Relaxed structures from a DFT study of the aqueous cleavage of the Si-N bond of Si(NHSiH3)2(NH2)-NHSiH3 (a cluster model of silicon nitride) by two HF; 3 further explicit waters, its parts already together

They can include metastable forms and fragments. Learned potentials proposed many of the starting structures.

The reactants' complex (2 F, 22 H, 4 N, 3 O and 4 Si atoms, singlet), relaxed in B3LYP-D4 in a continuum of water:
35
pbc="F F F"
N -0.001 0.915 1.62
Si 0.828 0.14 0.184
N 1.543 1.372 -0.731
Si 3.166 1.442 -1.335
N 1.992 -0.941 0.792
Si 1.973 -2.668 0.603
N -0.407 -0.678 -0.645
Si -0.629 -0.742 -2.363
F -3.782 0.952 0.321
F -2.054 2.438 0.634
O -0.655 3.271 -1.495
O -2.897 -1.539 0.837
O -1.216 -1.265 2.975
H -0.436 0.177 2.224
H 0.643 1.452 2.212
H 0.91 2.123 -1.044
H 3.487 0.289 -2.215
H 4.162 1.447 -0.233
H 3.296 2.695 -2.116
H 2.75 -0.567 1.365
H 3.202 -3.193 1.243
H 0.788 -3.286 1.253
H 1.957 -3.06 -0.828
H -1.156 -1.121 -0.1
H -1.232 0.5 -2.916
H 0.673 -0.95 -3.04
H -1.536 -1.876 -2.661
H -0.769 1.561 1.32
H -2.981 1.647 0.46
H -1.008 2.797 -2.263
H -1.224 2.982 -0.743
H -3.621 -2.182 0.818
H -3.307 -0.662 0.652
H -0.6 -2.013 2.964
H -1.862 -1.457 2.252

The products' complex (2 F, 22 H, 4 N, 3 O and 4 Si atoms, singlet), relaxed in B3LYP-D4 in a continuum of water:
35
pbc="F F F"
N -1.881 0.986 1.918
Si -0.894 -0.26 0.933
N -0.487 -1.731 1.723
Si -1.318 -3.243 1.62
N -0.518 0.236 -0.671
Si -1.453 -0.01 -2.101
N 2.709 -0.553 -0.414
Si 2.137 -1.853 -1.426
F -2.391 -0.934 0.396
F 0.525 0.524 1.57
O 2.47 1.961 -1.671
O 1.232 3.032 0.576
O -1.487 3.463 0.51
H -1.516 1.115 2.868
H -2.872 0.741 1.997
H 0.399 -1.744 2.224
H -1.482 -3.73 0.226
H -0.497 -4.24 2.359
H -2.667 -3.213 2.243
H 2.604 1.046 -1.298
H -0.703 0.616 -3.222
H -2.795 0.629 -2.047
H -1.653 -1.445 -2.423
H 2.116 -0.277 0.372
H 1.358 -1.326 -2.572
H 1.293 -2.84 -0.709
H 3.344 -2.536 -1.958
H 3.665 -0.663 -0.071
H -1.826 1.921 1.45
H 1.883 1.837 -2.433
H 1.087 2.192 1.053
H 1.648 2.741 -0.271
H -0.504 3.38 0.429
H 0.297 0.833 -0.787
H -1.823 3.345 -0.391

An intermediate (2 F, 22 H, 4 N, 3 O and 4 Si atoms, singlet), relaxed in B3LYP-D4 in a continuum of water:
35
pbc="F F F"
N 0.024 -1.442 -1.449
Si 0.836 0.066 -0.472
N 1.679 -1.028 0.55
Si 2.74 -0.613 1.856
N 1.336 0.792 -1.952
Si 2.299 2.224 -2.126
N -0.878 0.523 0.087
Si -1.767 1.757 -0.893
F -1.982 -1.944 0.379
F 1.437 1.41 0.413
O -1.251 -1.742 2.863
O -0.859 0.965 2.9
O -3.806 -1.415 -1.436
H -0.526 -1.156 -2.266
H 0.73 -2.098 -1.799
H 1.584 -2.029 0.386
H 3.249 -1.894 2.413
H 3.906 0.198 1.421
H 2.06 0.126 2.95
H 1.157 0.297 -2.824
H 2.569 2.376 -3.58
H 3.603 2.135 -1.421
H 1.609 3.45 -1.654
H -1.451 -0.354 0.184
H -0.964 2.992 -0.88
H -3.076 1.956 -0.239
H -1.92 1.207 -2.253
H -0.628 -1.963 -0.833
H -3.289 -1.192 -2.223
H -1.968 -2.061 3.429
H -1.572 -1.874 1.927
H -0.992 -0.013 2.992
H 0.042 1.123 3.221
H -0.804 0.862 1.076
H -3.129 -1.64 -0.747

An intermediate (2 F, 22 H, 4 N, 3 O and 4 Si atoms, singlet), relaxed in B3LYP-D4 in a continuum of water:
35
pbc="F F F"
N -1.283 -0.187 -1.182
Si -0.625 -0.532 0.624
N -2.046 0.146 1.319
Si -2.456 0.207 3.002
N 0.757 0.669 0.291
Si 1.685 1.345 1.688
N -0.287 -2.169 0.217
Si 0.49 -3.346 1.223
F 0.039 -0.785 2.206
F 0.551 -0.686 -3.14
O 0.674 1.813 -3.724
O 2.486 -0.696 -1.463
O -0.272 2.742 -1.356
H -2.12 -0.748 -1.374
H -0.591 -0.414 -1.938
H -2.775 0.488 0.695
H -3.829 0.772 3.081
H -2.472 -1.132 3.644
H -1.555 1.08 3.794
H 0.407 1.47 -0.288
H 0.738 1.898 2.671
H 2.556 0.293 2.24
H 2.507 2.431 1.107
H -0.523 -2.499 -0.717
H 0.586 -4.594 0.42
H -0.271 -3.654 2.46
H 1.865 -2.952 1.623
H -1.555 0.791 -1.324
H 1.788 -0.72 -2.184
H 0.099 1.98 -4.486
H 0.617 0.825 -3.556
H 1.447 0.184 -0.344
H 3.192 -0.129 -1.807
H 0.099 3.616 -1.168
H 0.076 2.492 -2.253

An intermediate (2 F, 22 H, 4 N, 3 O and 4 Si atoms, singlet), relaxed in B3LYP-D4 in a continuum of water:
35
pbc="F F F"
N -1.915 1.166 -0.28
Si -0.687 -0.285 -0.852
N -1.957 -0.988 -1.811
Si -1.888 -2.488 -2.66
N -0.441 -0.746 0.805
Si 0.6 -2.005 1.351
N 0.402 0.901 -1.567
Si 1.444 0.543 -2.914
F 0.392 -1.561 -1.364
F -0.894 3.1 1.602
O 1.12 2.279 2.566
O 0.503 0.393 4.425
O 2.423 1.294 0.447
H -2.279 1.697 -1.077
H -2.734 0.791 0.209
H -2.862 -0.523 -1.848
H -3.237 -2.714 -3.248
H -0.908 -2.508 -3.777
H -1.582 -3.651 -1.786
H -0.902 -0.218 1.542
H 2.031 -1.797 1.004
H 0.215 -3.36 0.882
H 0.513 -2.019 2.841
H 1.709 1.125 -0.219
H 1.885 1.847 -3.477
H 0.776 -0.221 -3.999
H 2.653 -0.209 -2.499
H 1.639 1.861 1.823
H -1.486 1.853 0.362
H 0.925 1.562 3.224
H 0.082 1.87 -1.57
H 0.508 -0.508 4.059
H 1.144 0.364 5.153
H 2.819 0.424 0.611
H -0.01 2.733 2.041
